Calculated properties

compound & system & theory & effective coordination number of F & average bond length of F [Å] \\
\hline
antipolar Pbca phase of ZrO$_{2}$ with 12.5% cation-site Gd and 6.25% anion-site F substitution & stress-free, one quasi-random Zr28Gd4O60F4 cell & r2SCAN+rVV10 & 2.8 & 2.252 \\